DFT results

a-SiOCN (11 at.% H, Si$_{40}$O$_{40}$N$_{18}$C$_{10}$H$_{14}$ supercell), one H2O molecule, at one cell's bottleneck, in a ring of 10 Si, 3 C, 2 N and 5 O atoms, centred 2.29 Å from the nearest atom of the undisturbed glass, closest contact H to O 1.59 Å, at the transition state by r²SCAN+rVV10 (remark: the glass is a bond-switching model; for the intact gas, which may also react with the glass) → 7th highest harmonic normal-mode frequency of the gas species with the glass network fixed 340 cm^-1, 8th highest harmonic normal-mode frequency of the gas species with the glass network fixed 160 cm^-1
amorphous SiO$_{2}$ (densified), one Xe atom, at one cell's lowest site, centred 2.77 Å from the nearest atom of the undisturbed glass, closest contact Xe to O 3.00 Å, at rest by r²SCAN+rVV10 (remark: the glass is a bond-switching model) → maximum guest harmonic frequency in the frozen-host approximation 120 cm^-1, 2nd largest harmonic wavenumber of the guest species with the host immobilized 100 cm^-1, 3rd highest harmonic eigenfrequency of the guest with the glass immobilised 60 cm^-1
amorphous silicon nitride with 20 at.% incorporated H (SiN:H, simulated as Si$_{44}$N$_{62}$H$_{26}$), one H2O molecule, at one cell's bottleneck, in a ring of 9 Si and 9 N atoms, centred 1.4 Å from the nearest atom of the undisturbed glass, closest contact H to N 1.49 Å, at the transition state by r²SCAN+rVV10 (remark: the glass is a bond-switching model; for the intact gas, which may also react with the glass) → 7th highest harmonic normal-mode frequency of the gas species with the glass network fixed 430 cm^-1, 8th highest harmonic normal-mode frequency of the gas species with the glass network fixed 280 cm^-1
hydrogenated a-Si containing 10 atomic percent hydrogen (represented by H$_{12}$Si$_{108}$), one CH4 molecule, at one cell's bottleneck, in a ring of 11 Si atoms, centred 0.84 Å from the nearest atom of the undisturbed glass, closest contact H to H 1.86 Å, at the transition state by r²SCAN+rVV10 (remark: a learned potential made the glass) → 13th highest harmonic normal-mode frequency of the gas species with the glass network fixed 260 cm^-1, 14th highest harmonic normal-mode frequency of the gas species with the glass network fixed 190 cm^-1
HfSiO$_{4}$ in non-crystalline form, one H2 molecule, at one cell's bottleneck, in a ring of 2 Hf, 4 Si and 6 O atoms, centred 2.23 Å from the nearest atom of the undisturbed glass, closest contact H to O 2.12 Å, at the transition state by r²SCAN+rVV10 (remark: a learned potential made the glass) → maximum guest harmonic frequency in the frozen-host approximation 4410 cm^-1, 2nd largest harmonic wavenumber of the guest species with the host immobilized 720 cm^-1, 3rd highest harmonic eigenfrequency of the guest with the glass immobilised 490 cm^-1, 4th highest harmonic normal-mode frequency of the gas species with the glass network fixed 440 cm^-1, 5th highest harmonic normal-mode frequency of the gas species with the glass network fixed 310 cm^-1
amorphous Si3N4, one Ar atom, at one cell's lowest site, centred 2.36 Å from the nearest atom of the undisturbed glass, closest contact Ar to N 2.57 Å, at rest by r²SCAN+rVV10 (remark: a learned potential made the glass) → maximum guest harmonic frequency in the frozen-host approximation 260 cm^-1, 2nd largest harmonic wavenumber of the guest species with the host immobilized 190 cm^-1, 3rd highest harmonic eigenfrequency of the guest with the glass immobilised 120 cm^-1
amorphous SiCN:H with a hydrogen content of 21 at.% (simulation cell Si$_{46}$N$_{32}$C$_{26}$H$_{28}$), one CH4 molecule, at one cell's bottleneck, in a ring of 11 Si, 5 C and 6 N atoms, centred 1.82 Å from the nearest atom of the undisturbed glass, closest contact H to H 1.73 Å, at the transition state by r²SCAN+rVV10 (remark: the glass is a bond-switching model; for the intact gas, which may also react with the glass) → 7th highest harmonic normal-mode frequency of the gas species with the glass network fixed 1340 cm^-1, 8th highest harmonic normal-mode frequency of the gas species with the glass network fixed 1340 cm^-1, 9th highest harmonic normal-mode frequency of the gas species with the glass network fixed 1330 cm^-1, 10th highest harmonic normal-mode frequency of the gas species with the glass network fixed 590 cm^-1, 11th highest harmonic normal-mode frequency of the gas species with the glass network fixed 400 cm^-1, 12th highest harmonic normal-mode frequency of the gas species with the glass network fixed 340 cm^-1
TiO$_{2}$ in non-crystalline form, one Ne atom, at one cell's lowest site, centred 2.27 Å from the nearest atom of the undisturbed glass, closest contact Ne to O 2.43 Å, at rest by r²SCAN+rVV10 (remark: a learned potential made the glass) → maximum guest harmonic frequency in the frozen-host approximation 220 cm^-1, 2nd largest harmonic wavenumber of the guest species with the host immobilized 170 cm^-1, 3rd highest harmonic eigenfrequency of the guest with the glass immobilised 120 cm^-1
InGaZnO$_{4}$ in non-crystalline form, one He atom, at one cell's lowest site, centred 1.87 Å from the nearest atom of the undisturbed glass, closest contact He to O 2.38 Å, at rest by r²SCAN+rVV10 (remark: a learned potential made the glass; bonds of the glass change) → maximum guest harmonic frequency in the frozen-host approximation 400 cm^-1, 2nd largest harmonic wavenumber of the guest species with the host immobilized 280 cm^-1, 3rd highest harmonic eigenfrequency of the guest with the glass immobilised 160 cm^-1
porous organosilicate glass (SiCOH) with a CH3:Si ratio of 2:3 (Si$_{27}$C$_{18}$O$_{45}$H$_{54}$ model), one CO molecule, at one cell's lowest site, centred 2.96 Å from the nearest atom of the undisturbed glass, closest contact O to H 2.93 Å, at rest by r²SCAN+rVV10 (remark: the glass is a bond-switching model) → maximum guest harmonic frequency in the frozen-host approximation 2190 cm^-1, 2nd largest harmonic wavenumber of the guest species with the host immobilized 100 cm^-1, 3rd highest harmonic eigenfrequency of the guest with the glass immobilised 80 cm^-1, 4th highest harmonic normal-mode frequency of the gas species with the glass network fixed 70 cm^-1, 5th highest harmonic normal-mode frequency of the gas species with the glass network fixed 50 cm^-1, 6th highest harmonic normal-mode frequency of the gas species with the glass network fixed 30 cm^-1
phosphorus-doped oxide (PSG) with 1 P per 8 Si (Si$_{32}$P$_{4}$O$_{74}$ cell), one triplet O2 molecule, at one cell's bottleneck, in a ring of 6 Si, 1 P and 7 O atoms, centred 1.99 Å from the nearest atom of the undisturbed glass, closest contact O to O 2.48 Å, at the transition state by r²SCAN+rVV10 (remark: the glass is a bond-switching model; the search can miss sites where the gas takes an electron or reacts) → maximum guest harmonic frequency in the frozen-host approximation 1620 cm^-1, 2nd largest harmonic wavenumber of the guest species with the host immobilized 280 cm^-1, 3rd highest harmonic eigenfrequency of the guest with the glass immobilised 270 cm^-1, 4th highest harmonic normal-mode frequency of the gas species with the glass network fixed 170 cm^-1, 5th highest harmonic normal-mode frequency of the gas species with the glass network fixed 140 cm^-1
amorphous silicon oxycarbide with 9% C and no H (modelled as Si42C10O64), one Ne atom, at one cell's lowest site, centred 3.09 Å from the nearest atom of the undisturbed glass, closest contact Ne to O 3.10 Å, at rest by r²SCAN+rVV10 (remark: the glass is a bond-switching model) → maximum guest harmonic frequency in the frozen-host approximation 70 cm^-1, 2nd largest harmonic wavenumber of the guest species with the host immobilized 50 cm^-1